Computed values

* 4H-SiC in P6_3mc, Mg–C complex (Mg_Si–C_i), quasi-cubic (k) Si site, total magnetic moment 1 μB for q = +1 and 0 μB for q = 0, metastable configuration for q = 0: HSE (remark: it has rearranged away from the named sites; such barriers missed their lab check, and real ones can be far lower) classical capture barrier from the configuration-coordinate curves (electron capture at charge +1) 1.74 eV, Marcus capture barrier (electron capture at charge +1) 0.59 eV, Marcus capture barrier (hole capture at charge 0) 0.08 eV
* α-Al2O3 in R-3c, Ta-on-Al substitution (Ta_Al), spin-polarized, total moment 3 μB at charge state -1 and 2 μB at charge state -2: DD-r²SCAN (remark: one vibration describes it poorly; from an extrapolated curve; such barriers missed their lab check, and real ones can be far lower) classical capture barrier from the configuration-coordinate curves (electron capture at charge -1) 0.71 eV, Marcus capture barrier (electron capture at charge -1) 0.22 eV
* hexagonal BN, C-on-B substitution (C_B), spin-polarized, total moment 0 μB at charge state +1 and 1 μB at charge state 0: r²SCAN (remark: such barriers missed their lab check, and real ones can be far lower) classical capture barrier from the configuration-coordinate curves (electron capture at charge +1) 2.25 eV, Marcus capture barrier (electron capture at charge +1) 0.79 eV, classical capture barrier from the configuration-coordinate curves (hole capture at charge 0) 1.95 eV
* InP (indium phosphide), Pd-on-In substitution (Pd_In), spin-polarized, total moment 2 μB at charge state +1 and 3 μB at charge state 0: r²SCAN (remark: the same atoms are lower as another defect; the spin is unsure; from an extrapolated curve; such barriers missed their lab check, and real ones can be far lower) classical capture barrier from the configuration-coordinate curves (hole capture at charge 0) 0.00 eV
* c-In2O3, Sn–vacancy complex (Sn_In–V_In), first In site 6-coordinate by O, mean 2.18 Å, second In site 6-coordinate by O, mean 2.19 Å, spin-only moments 1 μB (charge -1) and 0 μB (charge -2), charge -2 in a higher-lying local minimum: r²SCAN (remark: one charge is never the lowest (negative U); such barriers missed their lab check, and real ones can be far lower) classical capture barrier from the configuration-coordinate curves (electron capture at charge -1) 0.00 eV, Marcus capture barrier (electron capture at charge -1) 0.00 eV
* monoclinic HfO2 in P21/c, Ti on Hf's site next to interstitial N, net spin 1 μB at charge 0 and 0 μB at charge -1: r²SCAN (remark: one charge is never the lowest (negative U); such barriers missed their lab check, and real ones can be far lower) classical capture barrier from the configuration-coordinate curves (electron capture at charge 0) 0.36 eV, Marcus capture barrier (electron capture at charge 0) 0.36 eV
* monoclinic Ga2O3, S–vacancy complex (S_O–V_O), first O site 3-coordinate by Ga, mean 1.91 Å, second O site 3-coordinate by Ga, mean 1.87 Å, spin-only moments 1 μB (charge +1) and 0 μB (charge 0), charge +1 in a higher-lying local minimum: HISS (remark: one charge is never the lowest (negative U); such barriers missed their lab check, and real ones can be far lower) classical capture barrier from the configuration-coordinate curves (electron capture at charge +1) 0.29 eV, Marcus capture barrier (electron capture at charge +1) 0.35 eV
* cubic Y2O3, Ti-on-Y substitution (Ti_Y), Y site with 6 O ligands, mean bond length 2.28 Å, net spin moment 0 μB when the charge is +1 and 1 μB when it is 0: r²SCAN (remark: the host also self-traps holes; such barriers missed their lab check, and real ones can be far lower) classical capture barrier from the configuration-coordinate curves (hole capture at charge 0) 1.11 eV, Marcus capture barrier (hole capture at charge 0) 1.03 eV
* β-Si3N4 in P63/m, Al on Si's site next to a vacancy of N, on the N site with 3 Si neighbours at a mean 1.73 Å, net spin 0 μB at charge +2 and 1 μB at charge +1: r²SCAN (remark: a lower electronic state was found; one charge is never the lowest (negative U); the carrier changes its orbital on the way; from an extrapolated curve; such barriers missed their lab check, and real ones can be far lower) classical capture barrier from the configuration-coordinate curves (electron capture at charge +2) 0.60 eV
* GaAs (gallium arsenide), Ga-on-As antisite (Ga_As), spin-polarized, total moment 1 μB at charge state -1 and 0 μB at charge state -2: HISS (remark: from an extrapolated curve; such barriers missed their lab check, and real ones can be far lower) classical capture barrier from the configuration-coordinate curves (hole capture at charge -2) 0.69 eV
* rutile TiO2 in P4_2/mnm, Re-on-Ti substitution (Re_Ti), net spin moment: 1 μB for charge +2, 2 μB for charge +1, metastable defect configuration for charge +1: HSE (remark: depends on the cell's size; the host also self-traps holes; such barriers missed their lab check, and real ones can be far lower) classical capture barrier from the configuration-coordinate curves (hole capture at charge +1) 0.56 eV, Marcus capture barrier (hole capture at charge +1) 0.54 eV
* MgO (magnesium oxide), O vacancy (V_O), spin-polarized, total moment 1 μB at charge state +1 and 0 μB at charge state 0: HISS (remark: such barriers missed their lab check, and real ones can be far lower) classical capture barrier from the configuration-coordinate curves (electron capture at charge +1) 0.88 eV, Marcus capture barrier (electron capture at charge +1) 0.78 eV, classical capture barrier from the configuration-coordinate curves (hole capture at charge 0) 2.07 eV, Marcus capture barrier (hole capture at charge 0) 2.02 eV
* tetragonal SrTiO3 in I4/mcm, Os-on-Ti substitution (Os_Ti), spin-polarized, total moment 0 μB at charge state +4 and 1 μB at charge state +3: HSE (remark: depends on the cell's size; may include a distortion of the host itself; such barriers missed their lab check, and real ones can be far lower) classical capture barrier from the configuration-coordinate curves (hole capture at charge +3) 0.00 eV
* AlN (aluminum nitride), B–H complex (B_Al–H_i), spin-polarized, total moment 0 μB at charge state +1 and 1 μB at charge state 0: HISS (remark: one charge is never the lowest (negative U); such barriers missed their lab check, and real ones can be far lower) classical capture barrier from the configuration-coordinate curves (electron capture at charge +1) 0.40 eV, Marcus capture barrier (electron capture at charge +1) 0.06 eV, classical capture barrier from the configuration-coordinate curves (hole capture at charge 0) 2.31 eV
* wurtzite GaN in P63mc, Zn on Ga's site next to a vacancy of Ga, net spin 0 μB at charge 0 and 1 μB at charge -1, in a metastable form at charge -1: HSE (remark: the same atoms are lower as another defect; such barriers missed their lab check, and real ones can be far lower) classical capture barrier from the configuration-coordinate curves (electron capture at charge 0) 0.01 eV, Marcus capture barrier (electron capture at charge 0) 0.01 eV, classical capture barrier from the configuration-coordinate curves (hole capture at charge -1) 0.45 eV, Marcus capture barrier (hole capture at charge -1) 0.28 eV
* baddeleyite (ZrO2), Au-on-Zr substitution (Au_Zr), spin-polarized, total moment 1 μB at charge state 0 and 0 μB at charge state -1: HSE (remark: one charge is never the lowest (negative U); such barriers missed their lab check, and real ones can be far lower) classical capture barrier from the configuration-coordinate curves (electron capture at charge 0) 1.20 eV
* hexagonal La2O3 in P-3m1, Co on La's site, net spin 2 μB at charge -2 and 1 μB at charge -3: DD-r²SCAN (remark: it has rearranged away from the named sites; a lower electronic state was found; a real capture probably passes through an excited state; such barriers missed their lab check, and real ones can be far lower) classical capture barrier from the configuration-coordinate curves (electron capture at charge -2) 0.09 eV, Marcus capture barrier (electron capture at charge -2) 0.09 eV
* GaP (gallium phosphide), vanadium-on-Ga substitution, spin-polarized, total moment 2 μB at charge state 0 and 3 μB at charge state -1: HISS (remark: from an extrapolated curve; such barriers missed their lab check, and real ones can be far lower) classical capture barrier from the configuration-coordinate curves (electron capture at charge 0) 0.69 eV, classical capture barrier from the configuration-coordinate curves (hole capture at charge -1) 2.24 eV